Computed values

compound  space group  case  theory  remark  result
rhombohedral Y8C3NS4  R-3m  neutral C vacancy defect, 32-site supercell  r²SCAN+D3(BJ)  -  D(E) averaged from about 0.4 eV below to about 0.4 eV above EF 0.245 states/eV per atom
cubic MnCrVTi(110) surface  F-43m  8.2 Å thick  MACE-MPA-0 (machine-learned potential)  -  surface energy per unit area 2.32 J/m²
K3H2Cl  P-3m1  -  SevenNet-0 (machine-learned potential)  -  atomic volume 26.6 Å^3/atom
GdPdTl  P-62m  -  DFT-PBEsol  -  D(E) averaged from about 0.2 eV below to about 0.2 eV above EF 0.748 states/eV per atom; spin polarization P close to the Fermi level -12.08 %; max. atomic spin moment ms 7.018 μ_B
rhombohedral BiSb2Te4  R-3m  neutral Sb-on-Te antisite (3-fold site), 28-site supercell  MS1  doubtful  D(E) averaged from about 0.4 eV below to about 0.4 eV above EF 0.392 states/eV per atom
tetragonal AgBO2(110) surface  I-42d  11.5 Å thick  GW (G0W0@r²SCAN)  -  computed band gap Eg 3.64 eV
Ti4VAl2C3  R-3m  -  HSE12s  -  D(E) averaged from about 0.4 eV below to about 0.4 eV above EF 0.255 states/eV per atom
CoNiAs  F-43m  (110) surface, 3.8 Å film  WC  -  computed band gap Eg 0.00 eV
Cd4Zn6Se3STe6  Cm  -  PET-MAD-S 1.6+D3(BJ) (machine-learned potential)  -  formation energy -0.62 eV atom⁻¹
tetragonal Mn4TaHf3  P4/mmm  -  PET-OMat-S (machine-learned potential)  -  shear modulus (VRH average) 60.02 GPa; polycrystalline Young's modulus (Hill) 159.4 GPa; elastic stiffness constant C11 278.2 GPa; elastic stiffness constant C12 99.66 GPa; elastic stiffness constant C13 94.27 GPa; elastic stiffness constant C33 259.2 GPa
hexagonal CuAuY2Si2  P-6m2  -  DFT-PBEsol  -  elastic stiffness constant C33 107.6 GPa; elastic stiffness constant C44 58.30 GPa; Poisson's ratio (Voigt–Reuss–Hill average) 0.277; polycrystalline longitudinal elastic wave velocity vl 5.002 km/s; speed of sound (shear waves, polycrystal) 2.780 km/s; Debye temperature derived from elastic moduli 344.6 K
Pt2Fe3  -  (001)-oriented film, ~9 Å thick ({100} of the parent cubic lattice), outermost Fe replaced by Ru  DFT-PBEsol  -  WF 5.34 eV
Mg2Cd2S3Te  P3m1  (11-20) surface, 10.5 Å film  hybrid DFT (HSE06)  -  electron affinity 3.44 eV
tetragonal SnPb2SrO  P4/mmm  -  optPBE-vdW  doubtful: the cell and its end members may not have kept one structure  formation energy referenced to the Pm-3m phases of Sr3SnO and Pb3SnO -80.82 meV atom⁻¹
Ta7Se12  C2/m  sheet, 1 layer  HSE06+D3(BJ)  -  computed band gap Eg 0.00 eV
tetragonal Rh4Ru(001) surface  I4/m  3.8 Å thick  hybrid DFT (HSE06)  -  D(E) averaged from about 0.2 eV below to about 0.2 eV above EF 1.046 states/eV per atom